DFT results

Task: estimate the DFT (PBE) result for La3Pd2 [R-3] (remark: doubtful: it includes the strain energy of another functional's geometry).
Answer: E_form -0.6 eV per atom

Q: What does HSE06@PBE give for the (010) surface of Cd2HgSTe2 [Imm2] (6.7 Å film)?
A: The electron affinity (EA) is 4.2 eV.